Computed values

According to r²SCAN, an O atom (bonded to 2 In and 2 Zn; 3.62 Å from the defect) at interstitial H (charge -1; as a hydroxyl; nearest metals Zn at 2.6 Å, In at 2.8 Å, In at 2.8 Å, Zn at 2.9 Å and Zn at 3.1 Å) in low-density a-InGaZnO4 (ρ = 4.75 g/cm³) (remark: not checked against measurements; a learned potential made the glass; it may ionize in a larger cell; metals trap two of the electrons, and in HSE06 such forms are almost never as stable as charge +1; without the cell's charged background, about 0.2 eV higher per unit of positive charge; with the core hole its sign may differ) has an initial-state O 1s binding-energy shift (relative to its element's mean in the defect-free film) of 0.15 eV and an initial-state O 1s binding-energy shift (relative to the same atom without the defect) of -0.09 eV.